First-principles data

## amorphous WO3 with 4.1 OH per nm² (a model of tungsten's native oxide), bis(ethylcyclopentadienyl)ruthenium adsorbed on a full inhibitor layer of 3-hexyne (bound by hexyne + H* → C6H11*; 2.7 per nm²), less one molecule per cell,, 1.46 nm² cell, gas at 10 Pa
transition-state theory on optB88-vdW//r²SCAN+rVV10 results
remark: not checked against measurements; one patch of a glass that a learned potential made; with estimated vibrations
log10 of the equilibrium site occupancy (fraction of sites) by the intact molecule at 250 °C, neglecting reactions: -3.2

## clean TiN(100) surface, reaction [C6H5N]H* + NiCp2 → [C6H5N]Ni(C5H5)* + CpH (NiCp2 = bis(cyclopentadienyl)nickel) at a full inhibitor layer of aniline (bound by aniline → C6H6N* + ½ H2; 4.5 per nm²), less one molecule per cell,, simulation cell cross-section 1.78 nm²
r²SCAN+rVV10 results
remark: not checked against measurements
net reaction energy with reactants and products at infinite separation: 0.46 eV

## wurtzite CoO(0001) with 5.7 bridging OH per nm² (a model of cobalt's native oxide), tricarbonyl(trimethylenemethane)ruthenium adsorbed on a full inhibitor layer of (dimethylamino)trimethylsilane (bound by SiMe3(NMe2) + H* → SiC3H9* + C2H7N; 2.8 per nm²), 1.40 nm² cell
HSE06-D3(BJ)//r²SCAN+rVV10 results
remark: not checked against measurements
adsorption energy of the intact molecule, negative when bound: -0.41 eV

## amorphous HfO₂ (6.7 OH/nm²) after the reaction O-H* + Ru(PhEt)(Et-chd) → O-Ru(PhEt)(Et-chd·H)*, reaction Ru(PhEt)(Et-chd·H)* + H2 → Ru(Et-chd·H)(H2)* + PhEt (with further changes of bonds), simulation cell cross-section 1.19 nm²
HSE06-D3(BJ)//r²SCAN+rVV10 results
remark: not checked against measurements; a lower path may exist; one patch of a glass that a learned potential made; the precursor's own reaction is doubtful; the saddle covers only part of the step
energy barrier with respect to the adsorbed state: 1.27 eV
energy of the transition state with respect to the separated reactants: 1.10 eV

## amorphous Al₂O₃ surface with 7.2 F atoms per nm², reaction Ru(EtCp)2 → Ru(EtCp)* + EtCp* (Ru(EtCp)2 = bis(ethylcyclopentadienyl)ruthenium), 10 Pa gas pressure, 1.11 nm² cell
transition-state theory on HSE06-D3(BJ)//r²SCAN+rVV10 results
remark: r2SCAN+rVV10 missed its lab check on sticking probabilities; an unconfirmed saddle; crowded by its periodic images; one patch of a glass that a learned potential made; the saddle may be that of another motion; the slab has a lower form; with estimated vibrations
kB T² d ln k/dT for the reaction from the adsorbed state at 250 °C: 3.60 eV
lg(k/s⁻¹) for the reaction starting from the adsorbed state, 250 °C: -21.8
log10 kr (reverse reaction, kr in s⁻¹) at 250 °C: 8.7
log10 of forward reaction events per site per second at 250 °C, disregarding the reverse reaction: -23.2

## Ru(0001) with O adatoms occupying 25% of the hcp hollow sites in a (2×2) array, MoO2Cl2 adsorbed on a full inhibitor layer of butanethiol (bound by BuSH → C4H9S* + ½ H2; 5.7 per nm²), simulation cell cross-section 1.76 nm²
transition-state theory on r²SCAN+rVV10 results
remark: not checked against measurements; with estimated vibrations
Arrhenius desorption activation energy of the intact molecule at 400 °C: 0.46 eV
log10 of the prefactor of molecular desorption in s⁻¹ at 400 °C: 16.4
log10(k_des/s⁻¹) for molecular desorption at 250 °C: 11.9
log10(k_des/s⁻¹) for molecular desorption at 400 °C: 13.0

## clean (0001) facet of Co, reaction RuCpEt(CO)2 → Ru(C5H5)Et(CO)* + CO* (RuCpEt(CO)2 = dicarbonyl(cyclopentadienyl)(ethyl)ruthenium), 10 Pa gas pressure, 0.84 nm² cell
transition-state theory on rev-vdW-DF2//r²SCAN+rVV10 results
remark: this method missed its lab check on sticking probabilities
lg(k/s⁻¹) for the reaction starting from the adsorbed state, 250 °C: 12.2

## hydroxylated (0001) face of hexagonal La₂O₃ at an areal OH density of 10.0 nm⁻², tricarbonyl(trimethylenemethane)ruthenium adsorbed on a full inhibitor layer of butanethiol (bound by BuSH + OH* → C4H9S* + H2O; 5.8 per nm²), less one molecule per cell,, simulation cell cross-section 1.20 nm²
ωB97M-V//r²SCAN+rVV10 results
remark: not checked against measurements; the slab has a lower form; the surface has many forms, and lower ones may exist
adsorption energy of the intact molecule, negative when bound: -0.69 eV

## clean (111) facet of Cu, reaction HfCp(OMe)3 → Hf(C5H5)(OMe)2* + OMe* (HfCp(OMe)3 = (cyclopentadienyl)trimethoxohafnium) at a full inhibitor layer of aniline (bound by aniline → C6H6N* + ½ H2; 5.4 per nm²), simulation cell cross-section 1.48 nm²
optB88-vdW//r²SCAN+rVV10 results
remark: not checked against measurements; a structure isn't fully relaxed; a surface atom is drawn up, over an unknown barrier; from a constrained structure, not a true saddle
energy of the transition state with respect to the separated reactants: 2.33 eV
energy barrier with respect to the adsorbed state: 3.02 eV
ΔETS = ETS(with inhibitor) − ETS(without inhibitor), best site on each surface: 2.69 eV

## dimerized Si(100)-(2×1) slab bearing one NH₂ per dimer along one side of the row and one H per dimer along the other, reaction N-H* + MoOCl4 → N-MoOCl3* + HCl, 10 Pa gas pressure, 1.18 nm² cell
transition-state theory on optB88-vdW//r²SCAN+rVV10 results
remark: r2SCAN+rVV10 missed its lab check on sticking probabilities; the path was followed in a higher electronic state
log10 γ (γ = reaction probability per collision) at 250 °C: 0.0

## a-MoO₃ with 4.1 OH/nm² (Mo native oxide model), reaction Hf(MeCp)2Me2 → C14H19Hf* + H* (by C-H scission; Hf(MeCp)2Me2 = dimethylbis(methylcyclopentadienyl)hafnium), 10 Pa gas pressure, 1.46 nm² cell
transition-state theory on HSE06-D3(BJ)//r²SCAN+rVV10 results
remark: r2SCAN+rVV10 missed its lab check on sticking probabilities; a higher saddle may lie on the way; an unconfirmed saddle; an upper limit; one patch of a glass that a learned potential made; with estimated vibrations
lg(k/s⁻¹) for the reaction starting from the adsorbed state, 250 °C: -1.8

## amorphous Si3N4 with 4.3 NH2 and 4.3 NH per nm², carrying the product of N-H* + Ru(acac)3 → N-Ru(acac)2* + Hacac, H2 adsorbed, 2.33 nm² cell
r²SCAN+rVV10 results
remark: not checked against measurements; one patch of a glass that a learned potential made; the slab has a lower form
adsorption energy of the intact molecule, negative when bound: -0.10 eV

## amorphous SiO₂ film surface with an areal OH density of 4.1/nm², tetrakis(dimethylamido)hafnium adsorbed on a full inhibitor layer of (dimethylamino)dimethyl(octyl)silane (bound by SiMe2(nOct)(NMe2) + H* → SiC10H23* + C2H7N; 2.8 per nm²), simulation cell cross-section 1.45 nm²
transition-state theory on r²SCAN+rVV10 results
remark: not checked against measurements; one patch of a glass that a learned potential made; the slab has a lower form; with estimated vibrations
Arrhenius desorption activation energy of the intact molecule at 250 °C: 0.91 eV
log10 of the prefactor of molecular desorption in s⁻¹ at 250 °C: 19.1
log10(k_des/s⁻¹) for molecular desorption at 150 °C: 8.2
log10(k_des/s⁻¹) for molecular desorption at 250 °C: 10.3
log10(k_des/s⁻¹) for molecular desorption at 350 °C: 11.7

## disordered RuO2 layer on Ru(0001), with 3.8 OH per nm² (a model of ruthenium's native oxide), reaction C2H3O2* + H2 → AcOH + H* at a full inhibitor layer of acetic acid (bound by AcOH + OH* → C2H3O2* + H2O; 3.8 per nm²), 1.57 nm² cell, gas at 10 Pa
transition-state theory on r²SCAN+rVV10 results
remark: this method missed its lab check on layers' densities and losses; one patch of a glass that a learned potential made
kB T² d ln k/dT for the reaction from the adsorbed state at 250 °C: 0.70 eV
log10 of the forward prefactor in s⁻¹ at 250 °C, with the adsorbed state as the initial state: 12.3
lg(k/s⁻¹) for the reaction starting from the adsorbed state, 250 °C: 5.6
EA (Arrhenius) for volatile product desorption at 250 °C: 0.65 eV
log10 A (s⁻¹) for desorption of the gaseous product at 250 °C: 18.5
log10 of the desorption rate constant of the gaseous product in s⁻¹ at 250 °C: 12.2

## Si₀.₅Ge₀.₅(100)-2×1 surface with one chlorine atom bonded to each end of every dimer, reaction Cl* + Si3H8 → H* + SiH(SiH3)2Cl, 10 Pa gas pressure, 1.22 nm² cell
transition-state theory on optB88-vdW//r²SCAN+rVV10 results
remark: r2SCAN+rVV10 missed its lab check on sticking probabilities; one random arrangement of the alloy
kB T² d ln k/dT for the reaction from the adsorbed state at 250 °C: 1.32 eV
lg(k/s⁻¹) for the reaction starting from the adsorbed state, 250 °C: -1.9
log10 kr (reverse reaction, kr in s⁻¹) at 250 °C: -3.2
log10 γ (γ = reaction probability per collision) at 250 °C: -14.7

## clean (110) facet of W, reaction [C6H5FN]* + MoCl5 → Cl* + [C6H5FN]MoCl4* at a full inhibitor layer of FC6H4NH2 (bound by FC6H4NH2 → C6H5NF* + ½ H2; 2.7 per nm²), simulation cell cross-section 1.48 nm²
r²SCAN+rVV10 results
remark: not checked against measurements; from a constrained structure, not a true saddle; the adsorbed precursor is ionized, so this holds only at about one per cell
energy barrier with respect to the adsorbed state: 0.81 eV

## bare Mo(110), reaction MoO2Cl2 → MoO2Cl* + Cl* at a full inhibitor layer of tris(dimethylamino)(methyl)silane (bound by SiMe(NMe2)3 → SiC5H15N2* + C2H6N*; 1.3 per nm²), less one molecule per cell,, 1.54 nm² cell, gas at 10 Pa
transition-state theory on rev-vdW-DF2//r²SCAN+rVV10 results
remark: not checked against measurements; an upper limit; with estimated vibrations
log10 γ (γ = reaction probability per collision) at 400 °C: 0.0

## amorphous Ta₂O₅ (4.7 OH nm⁻²) after the ligand exchange O-H* + RuCp2 → O-Ru(C₅H₅)* + CpH, H2 adsorbed, simulation cell cross-section 1.27 nm²
transition-state theory on r²SCAN+rVV10 results
remark: not checked against measurements; a bond of the adsorbed molecule is much longer than in the gas; one patch of a glass that a learned potential made; the reference surface relaxed to a lower form; the slab has a lower form
Arrhenius desorption activation energy of the intact molecule at 250 °C: 0.42 eV
log10 of the prefactor of molecular desorption in s⁻¹ at 250 °C: 15.5
log10(k_des/s⁻¹) for molecular desorption at 150 °C: 10.4
log10(k_des/s⁻¹) for molecular desorption at 250 °C: 11.4
log10(k_des/s⁻¹) for molecular desorption at 350 °C: 12.0
log10(k_des/s⁻¹) for molecular desorption at 450 °C: 12.5

## clean (111) facet of Rh, reaction Ru(EtCp)2 → C14H17Ru* + H* (by C-H scission; Ru(EtCp)2 = bis(ethylcyclopentadienyl)ruthenium) at a full inhibitor layer of (dimethylamino)trimethylsilane (bound by SiMe3(NMe2) → SiC5H14N* + ½ H2; 2.0 per nm²), simulation cell cross-section 0.99 nm²
optB88-vdW//r²SCAN+rVV10 results
remark: not checked against measurements; its electronic state is in doubt; r2SCAN+rVV10's magnetism here may be an artefact
energy of the transition state with respect to the separated reactants: -0.12 eV
ΔETS = ETS(with inhibitor) − ETS(without inhibitor), best site on each surface: 1.25 eV
energy change of reaction from isolated reactants to adsorbed products: -0.81 eV

## Ge(100)-(2×1) with H-Ge-Ge-H surface dimers (one H per dimer atom), reaction Ge-H* + HfCl4 → Ge-HfCl3* + HCl, simulation cell cross-section 1.28 nm²
r²SCAN+rVV10 results
remark: this method missed its lab check on barriers
energy barrier with respect to the adsorbed state: 1.48 eV
energy of the transition state with respect to the separated reactants: 0.93 eV

## Rh(111) (clean) vs. a-HfO₂ (6.7 OH nm⁻²), initial uptake of MoO2Cl2 with no inhibitor, gas-phase precursor at a pressure of 10 Pa
transition-state theory on optB88-vdW//r²SCAN+rVV10 (no better than guessing on published processes) results
remark: r2SCAN+rVV10 missed its lab check on sticking probabilities; first steps on ideal surfaces, not a film's selectivity; one patch of a glass that a learned potential made; the limits are for a further step that takes 1 s or no time; this approach missed its lab check on selectivity; uptake on Rh(111) may be too high
minimum log10 ratio of the uptake rate on Rh(111) to that on HfO₂ at 550 °C: -2.1
maximum log10 ratio of uptake rates, Rh(111) over HfO₂, at 550 °C (upper bound): 0.1

## clean distorted cubic-phase TaN(100), reaction HfCp(NMe2)3 → C11H22HfN3* + H* (by C-H scission, on the surface's metal atoms; HfCp(NMe2)3 = (cyclopentadienyl)tris(dimethylamido)hafnium), 10 Pa gas pressure, 1.54 nm² cell
transition-state theory on optB88-vdW//r²SCAN+rVV10 results
remark: r2SCAN+rVV10 missed its lab check on sticking probabilities; a structure isn't fully relaxed; includes a rearrangement of the surface; its electronic state is in doubt; the ideal slab's distortion is peculiar to this cell; with estimated vibrations
kB T² d ln k/dT for the reaction from the adsorbed state at 250 °C: 1.02 eV
lg(k/s⁻¹) for the reaction starting from the adsorbed state, 250 °C: 3.5

## bare WC(0001), W-terminated, reaction Hf(NMe2)4 → Hf(NMe2)3* + NMe2* (Hf(NMe2)4 = tetrakis(dimethylamido)hafnium) at a full inhibitor layer of aniline (bound by aniline → C6H6N* + ½ H2; 3.4 per nm²), 10 Pa gas pressure, 0.88 nm² cell
transition-state theory on rev-vdW-DF2//r²SCAN+rVV10 results
remark: not checked against measurements; crowded by its periodic images; from a constrained structure, not a true saddle; the final products' energy is unknown; the layer has a lower form; with estimated vibrations
log10(net TOF / s⁻¹) at 150 °C, without competing reactions: -75.1
log10(net TOF / s⁻¹) at 250 °C, without competing reactions: -62.1
log10(net TOF / s⁻¹) at 350 °C, without competing reactions: -53.2

## rutile SnO₂(110) bearing 4.7 on-top (terminal) OH and 4.7 bridging OH per square nanometre, reaction O-H* + Ru(EtCp)2 → O-Ru(EtCp)* + EtCpH (Ru(EtCp)2 = bis(ethylcyclopentadienyl)ruthenium) at a full inhibitor layer of (dimethylamino)trimethylsilane (bound by SiMe3(NMe2) + H* → SiC3H9* + C2H7N; 2.3 per nm²), less one molecule per cell,, 10 Pa gas pressure, 1.29 nm² cell
transition-state theory on optB88-vdW//r²SCAN+rVV10 results
remark: not checked against measurements; sensitive to the slab's thickness; with estimated vibrations
EA (Arrhenius) for volatile product desorption at 250 °C: 1.70 eV
log10 of the desorption rate constant of the gaseous product in s⁻¹ at 250 °C: 0.9